{"formula": "YGe2", "sg": "Cmmm", "case": "dilute Ga solute", "xc": "DFT-r2SCAN", "heat of solution of Ga [eV]": -0.45, "heat of solution of Ga at saturation [eV]": -0.30, "change of volume by one atom of Ga [Å³]": -2.5, "excess of the heat at saturation over that from the element [eV]": 0.15}